Calculated properties

r²SCAN+rVV10 predicts that trigonal ZrSeTe [P3m1] (under biaxial strain of +1.2% in the (0001) plane) has a DOS within ~0.2 eV of EF of 0.179 states/eV per atom, a strain energy of 2.043 meV atom⁻¹ and a direction-averaged in-plane stress σip (positive for tension) of 1.077 GPa.